Computed values

* NaPdP in P213: r2SCAN formation energy -0.52 eV per atom
* LiAl(CO3)2 in R-3: r2SCAN+rVV10 crystal density 3.00 g/cc, energy above the convex hull of competing phases -65 meV per atom, E_coh 5.93 eV per atom
* YB6 (yttrium hexaboride) in Pm-3m, compare: mixture: BEEF-vdW against the same mixture E(compound) − E(competing-phase mixture) in BEEF-vdW 42 meV per atom
* Na3(NH2)2Br in P-1: HSE06+D3 formation energy -0.68 eV per atom
* Ba2LaNbO6 in C2/m: r2SCAN magnetic moment 0.00 μB/atom
* Ba3Al2Te6 in C2/c: r2SCAN+rVV10 with independent particles and HSE06's gap, at 589 nm Δn at 589 nm (for hν < direct E_g) 0.084, sub-direct-gap refractive index n(589 nm) 2.73
* SI2Cl2 in C2/c: a learned potential, harmonic, on a structure that the potential relaxed and DFT didn't lowest Γ-point optical phonon frequency from a machine-learned potential (negative if imaginary) 14 cm^-1, ML-potential frequency of the top Gamma-point phonon excluding the LO shift 527 cm^-1, lowest vibrational wavenumber among modes that double the unit cell (machine-learned force field, negative when imaginary) 9 cm^-1, wavenumber of the largest imaginary mode from a machine-learned force field (written as negative, 0 if absent) -14 cm^-1, maximum phonon frequency (machine-learning potential) 530 cm^-1
* YTiNbO6 in Cm: r2SCAN formation energy -3.39 eV per atom
* K2Cd2SnSb in P4mm: r2SCAN formation energy -0.37 eV per atom
* ordered MnSe0.5S0.5 in P4/nmm: r2SCAN crystal density 4.92 g/cc, energy above the convex hull of competing phases 54 meV per atom, E_coh 3.96 eV per atom
* HfTiB4 in P6/mmm: r2SCAN electron-phonon resistivity at 300 K 6.0 μΩ-cm
* Na7(HPO4)2(PO4) in Pmn21: PBEsol formation energy -2.09 eV per atom